First-principles data

Crystal; Symmetry; Functional; net magnetic moment μ [μ_B/atom]
orthorhombic Ba2CuPt2; Cmce, orthorhombic; r2SCAN; 0.0
monoclinic ClCu2P2; P21/c, monoclinic; r2SCAN+rVV10; 0.0
Tl2Si2O5; P321; r2SCAN+rVV10; 0.0
rock-salt hafnium mononitride; -; r2SCAN; 0.0
Pd5Au2Bi; I4/mmm; r2SCAN+rVV10; 0.0
tetragonal BaNa2SnTe4; I-42m, tetragonal; r2SCAN+rVV10; 0.0
ZnP2H2; C2; r2SCAN; 0.0
cubic ordered Sr0.5Ca0.5Pd; Fm-3m, cubic; r2SCAN; 0.0